HCl-modified H:Si0.5Ge0.5(100)-(2×1) (3.3 added HCl/nm², originally one H per dimer atom), recoil ejection of GeH2 from the surface, outward momentum normal to the surface imparted to the entire GeH2 moiety, attached via 2 Ge–Ge bonds with its Ge lying 3.37 Å beneath the topmost atom, 1.22 nm² simulation cell, 0 K by r²SCAN (remark: Bader's method divides the host's own bonds unreliably) → Bader charge on the kicked Ge atom before the kick 0.57 e, pre-recoil average Bader net charge of the germanium atoms bonded to it -0.03 e
Ge(100)-(2×1), with one SH and one H on each dimer, and every SH on the same side of the row, recoil ejection of Ge(SH) from the surface, kick along the outward normal to the group Ge(SH) as a whole, which has 3 Ge-Ge bonds to the surface and whose Ge lies 2.38 Å below the highest atom, 1.28 nm² cell at 0 K by r²SCAN (remark: Bader's method divides the host's own bonds unreliably) → Bader charge on the kicked Ge atom before the kick 0.35 e, pre-recoil average Bader net charge of the germanium atoms bonded to it 0.08 e